Computed values

Formula; Space group; Case; Method; Remark; Result; experimental value
trigonal ordered Sn0.375Ge0.25Si0.375; P3m1; under 2 GPa pressure; r²SCAN+rVV10; -; calculated band-gap energy 0.00 eV; -
MgPd4Ag4; I4/mmm; -3% biaxial strain in the (110) plane; PBEsol; -; V/N 15.2 Å³ per atom; -
tetragonal diiron carbide; I4/mcm; -; MS1; -; magnetization M 1.34 Bohr magnetons per atom; Fe2C (ε): saturation moment per atom = 1.15 μB
hexagonal Al4Zr5; P63/mcm; -; HSEsol; -; calculated band-gap energy 0.00 eV; -
rhombohedral C3TiV3; R3m; -; PBEsol; -; D(E) averaged from about 0.2 eV below to about 0.2 eV above E_F 0.705 states/eV per atom; -
tetragonal magnesium indium telluride; I422; under 4 GPa pressure; r²SCAN; -; V/N 29.7 Å³ per atom; -
Mg3CdWO6; R3m; -; r²SCAN; -; formation energy from the elements -2.00 eV per atom; -
tetragonal Ag2HgSe4Si; I-42m; -; CAM-B3LYP; -; calculated band-gap energy 3.39 eV; -
orthorhombic BiMoTi2Zr4; Amm2; -; PBEsol; -; V/N 20.1 Å³ per atom; -
rhombohedral La2O6PbSn; R3; -; SevenNet-0 (machine-learned potential); without LO-TO splitting; top zone-centre optical mode 526 cm⁻¹; -
monoclinic LaMnP2Ru; C2; -; r²SCAN; -; "D(E) averaged from about 0.4 eV below to about 0.4 eV above E_F 0.629 states/eV per atom; ΔE relative to the I-4m2 configuration -19.80 meV per atom"; -
monoclinic CH7N7O4; Pc; under 3 GPa pressure; HSE06+D3; -; calculated band-gap energy 3.26 eV; -